Calculated properties

We ran r2SCAN on Sc₂Ni₂Cu (Immm) and found that its CIELAB lightness is 79, its CIE a* is -2, its b* (CIELAB color) is 0.00 and its chroma C* is 2. When BaRh₂Al₃ (Cmcm) is calculated with r2SCAN, the CIELAB lightness is 76, the CIE a* is 3, the b* (CIELAB color) is 3 and the chroma C* is 4. We ran r2SCAN on LaPdBeN (P4/nmm) and found that its CIELAB lightness is 66, its CIE a* is 0.00, its b* (CIELAB color) is -2 and its chroma C* is 2. When Cu₂Au₈Ge (Immm) is calculated with r2SCAN, the CIELAB lightness is 85, the CIE a* is 0.00, the b* (CIELAB color) is 11 and the chroma C* is 11. We ran r2SCAN on CaLaPdAg (F-43m) and found that its CIELAB lightness is 77, its CIE a* is -10, its b* (CIELAB color) is 14 and its chroma C* is 17. We ran r2SCAN on MgAu₆Zn₆ (P6/mmm) and found that its CIELAB lightness is 90, its CIE a* is 1, its b* (CIELAB color) is 3 and its chroma C* is 3. We ran r2SCAN on Ca₄In₂Ga (R-3m) and found that its CIELAB lightness is 82, its CIE a* is 1, its b* (CIELAB color) is 4 and its chroma C* is 4. When Ti₃AlC (Cmcm) is calculated with r2SCAN, the CIELAB lightness is 75, the CIE a* is 0.00, the b* (CIELAB color) is 3 and the chroma C* is 3. When LuOs₂Si₂ (I4/mmm) is calculated with r2SCAN, the CIELAB lightness is 67, the CIE a* is 3, the b* (CIELAB color) is 1 and the chroma C* is 3. We ran r2SCAN on Sc₂Rh (Fd-3m) and found that its CIELAB lightness is 80, its CIE a* is -5, its b* (CIELAB color) is 4 and its chroma C* is 7. When Th₅PSe₄ (I4/mmm) is calculated with r2SCAN+rVV10, the CIELAB lightness is 80, the CIE a* is 2, the b* (CIELAB color) is 44 and the chroma C* is 44. We ran r2SCAN on Sr₂CuAu₂ (Immm) and found that its CIELAB lightness is 81, its CIE a* is 0.00, its b* (CIELAB color) is 12 and its chroma C* is 12. When Sr₂Au₄Zn₃Si (P-4m2) is calculated with r2SCAN, the CIELAB lightness is 87, the CIE a* is -2, the b* (CIELAB color) is 0.00 and the chroma C* is 2. We ran r2SCAN+rVV10 on La₆As₅F (C2/m) and found that its CIELAB lightness is 62, its CIE a* is -1, its b* (CIELAB color) is 0.00 and its chroma C* is 1. We ran r2SCAN on Sr₃Pt₃Sn (Cmcm) and found that its CIELAB lightness is 74, its CIE a* is 2, its b* (CIELAB color) is 8 and its chroma C* is 9. We ran r2SCAN on Mg₂MoRu (P4mm) and found that its CIELAB lightness is 80, its CIE a* is -2, its b* (CIELAB color) is -2 and its chroma C* is 3. When ZnGaAl₂ (P4/mmm) is calculated with r2SCAN, the CIELAB lightness is 95, the CIE a* is -1, the b* (CIELAB color) is -1 and the chroma C* is 2. We ran r2SCAN on SrCo2Sb2 (I4/mmm) and found that its CIELAB lightness is 71, its CIE a* is -1, its b* (CIELAB color) is 11 and its chroma C* is 11. We ran r2SCAN on Pd₅Cu₂Au (Immm) and found that its CIELAB lightness is 84, its CIE a* is -1, its b* (CIELAB color) is 4 and its chroma C* is 4. We ran r2SCAN on Ba₃Al₂Ge₄ (C2/m) and found that its CIELAB lightness is 75, its CIE a* is -1, its b* (CIELAB color) is -1 and its chroma C* is 1. We ran r2SCAN+rVV10 on La4As2TeS (Imma) and found that its CIELAB lightness is 58, its CIE a* is -8, its b* (CIELAB color) is -3 and its chroma C* is 9. We ran r2SCAN on LaAs2 (I41/amd) and found that its CIELAB lightness is 74, its CIE a* is 3, its b* (CIELAB color) is 1 and its chroma C* is 3. We ran r2SCAN on Hf₂Zn (I4/mcm) and found that its CIELAB lightness is 80, its CIE a* is 1, its b* (CIELAB color) is 1 and its chroma C* is 1. When VRh₃ (Pmmn) is calculated with r2SCAN, the CIELAB lightness is 88, the CIE a* is -1, the b* (CIELAB color) is -1 and the chroma C* is 1.